First-principles data

With r²SCAN, we obtain for an O atom (bonded to 3 In and 1 Ga; 3.52 Å from the defect) at interstitial H (charge -1; as a hydroxyl; nearest metals Zn at 2.4 Å, Ga at 2.5 Å, In at 2.6 Å, In at 2.7 Å and Zn at 3.0 Å) in a-InGaZnO4 (cooling rate 3 K/ps) (remark: such values missed their lab check; a learned potential made the glass; it may ionize in a larger cell; metals trap two of the electrons, and in HSE06 such forms are almost never as stable as charge +1; includes a lasting rearrangement of the glass) a ¹⁷O C_Q of -2.86 MHz and an asymmetry parameter of the nuclear quadrupole interaction of 0.35. With HSE06 on r²SCAN geometries, we obtain for an O atom (bonded to 3 In and 1 Ga; 3.07 Å from the defect) at interstitial H (charge -1; as H on metal; nearest metals In at 1.8 Å, Ga at 2.2 Å, Ga at 2.7 Å, Zn at 3.1 Å and In at 3.1 Å) in amorphous In-Ga-Zn oxide (In:Ga:Zn = 1:2:1) (remark: such values missed their lab check; a learned potential made the glass; usually not the lowest form at this charge) a ¹⁷O C_Q of -1.48 MHz. With r²SCAN, we obtain for an O atom (bonded to 4 In; to 3 In without the defect; 2.70 Å from the defect) at interstitial H (charge -1; as H on metal; nearest metals In at 1.8 Å, In at 2.2 Å, In at 2.5 Å, In at 3.0 Å and In at 3.1 Å) in amorphous indium gallium oxide with an atomic In:Ga ratio of 3:1 (remark: such values missed their lab check; a learned potential made the glass; usually not the lowest form at this charge) a ¹⁷O C_Q of -2.41 MHz and an asymmetry parameter of the nuclear quadrupole interaction of 0.49. With LAK on r²SCAN geometries, we obtain for an O atom (bonded to 3 In and 1 Zn; 2.73 Å from the defect) at interstitial H (charge -1; as a hydroxyl; nearest metals In at 2.5 Å, Zn at 2.5 Å, In at 2.6 Å, In at 2.6 Å and Zn at 2.7 Å) in a-InGaZnO (In:Ga:Zn = 2:1:1) (remark: such values missed their lab check; a learned potential made the glass; metals trap two of the electrons, and in HSE06 such forms are almost never as stable as charge +1) a ¹⁷O C_Q of 2.15 MHz. Calculations on an O atom (bonded to 4 Zn; 2.63 Å from the defect) at an O vacancy holding one H (charge -1; as H on metal; the missing O was bonded to 4 Zn; nearest metals Zn at 1.8 Å, Zn at 1.8 Å, Zn at 2.2 Å, Zn at 2.7 Å and Zn at 3.3 Å) in amorphous gallium zinc oxide with an atomic Ga:Zn ratio of 1:5 with r²SCAN (remark: such values missed their lab check; a learned potential made the glass; metals trap two of the electrons, and in HSE06 such forms are almost never as stable as charge +1) yield a ¹⁷O C_Q of -2.05 MHz and an asymmetry parameter of the nuclear quadrupole interaction of 0.26. With r²SCAN, we obtain for an O atom (bonded to 4 In; 3.99 Å from the defect) at interstitial H (charge +1; as a hydroxyl; nearest metals Zn at 2.2 Å, Zn at 2.3 Å, In at 2.4 Å, Zn at 2.8 Å and In at 2.9 Å) in amorphous indium zinc oxide with an atomic In:Zn ratio of 1:1 (remark: such values missed their lab check; a learned potential made the glass) a ¹⁷O C_Q of 2.44 MHz and an asymmetry parameter of the nuclear quadrupole interaction of 0.64. Calculations on an O atom (bonded to 4 Zn; 3.66 Å from the defect) at an O vacancy holding two H (charge +2; as one H on metal and a hydroxyl; the missing O was bonded to 4 Zn; nearest metals Zn at 2.0 Å, Zn at 2.3 Å, Zn at 2.3 Å, Zn at 2.3 Å and Zn at 3.5 Å) in a-InGaZnO (In:Ga:Zn = 1:1:4) with HSE06 on r²SCAN geometries (remark: such values missed their lab check; a learned potential made the glass) yield a ¹⁷O C_Q of 1.85 MHz. With LAK on r²SCAN geometries, we obtain for an O atom (bonded to 4 In; 3.32 Å from the defect) at interstitial H (charge +1; as a hydroxyl; nearest metals In at 2.5 Å, In at 2.6 Å, In at 2.8 Å, In at 2.9 Å and In at 2.9 Å) in a-InGaZnO (In:Ga:Zn = 10:1:1) (remark: such values missed their lab check; a learned potential made the glass; the structure isn't a minimum in HSE06; includes a lasting rearrangement of the glass) a ¹⁷O C_Q of -2.66 MHz.